DFT results

amorphous InGaZnO4 (cooled at 270 K/ps), Ga atom (bonded to 5 O at 1.91 to 1.98 Å), defect-free, quenched sample 5 by LAK on r²SCAN geometries (remark: such values missed their lab check; a learned potential made the glass) -> ⁷¹Ga NMR quadrupolar coupling parameter C_Q 20.3 MHz